{"formula": "ScPtNiGa", "sg": "P-6m2", "case": "(11-20) surface, 8.3 Å film", "xc": "BEEF-vdW", "work function Φ [eV]": 4.4}
{"formula": "La2CoAlO6(11-20)", "sg": "R-3", "case": "10.7 Å film", "xc": "r2SCAN+rVV10", "electron affinity (EA) [eV]": 4.4}
{"formula": "TiAl3-type Pd3In", "sg": "I4/mmm", "case": "Lu substituting for Pd (site 1 of 2), 4.17% Lu", "xc": "GGA-PBEsol", "density of states within about 0.4 eV of the Fermi energy [states/eV per atom]": 0.431}
{"formula": "Hf2N2O", "sg": "P21/m", "xc": "HSE", "V/N [Å^3/atom]": 12}
{"formula": "Ti2Sn2SSe7", "sg": "Cm", "xc": "HSE06+D3(BJ)", "density of states within about 0.4 eV of the Fermi energy [states/eV per atom]": 0.165}
{"formula": "IrAl6Si2", "sg": "P31m", "case": "ruthenium substitutional on iridium (RuIr), 1 in 6", "xc": "r²SCAN", "length of lattice vector a [Å]": 6.662, "unit-cell edge length c [Å]": 3.724, "average of the 9 shortest interatomic distances from the doping site [Å]": 2.525, "relative variation of the volume per atom [%]": -0.311}
{"formula": "Y2PdAg", "sg": "Fm-3m", "xc": "DFT-LDA", "remark": "doubtful: it includes the strain energy of another functional's geometry", "E_f [eV atom⁻¹]": -0.6}
{"formula": "ordered Sn0.5Ge0.5Te", "sg": "Fdd2", "case": "neutral tin on the germanium site (SnGe), 32-atom cell, from the pure elements", "xc": "WC", "remark": "doubtful: it includes the strain energy of another functional's geometry", "formation energy E_f [eV]": -0.5}